Simulation summary

zinc-blende BAs, substitutional Zr on the B site (Zr_B), charge +1, Zr relaxed off the site, no free-carrier scattering, 1e20 defects/cm³ | r2SCAN + T-matrix and Boltzmann transport (remark: this method missed its lab check on dopants that give free carriers) | decrease in the lattice contribution to the thermal conductivity at room temperature: 93 % | 1/κ_defective − 1/κ_pristine at room temperature: 9.4 m K/kW